Computed values

Within WC, lead germanate [P3, trigonal] is found to have a calculated widest gap near the Fermi level of 2.493 eV and a calculated gap between filled and empty levels of 2.493 eV. When Pb5Ge3O11 (P3) is measured, the band gap is 3.2 eV (single crystal, approximate).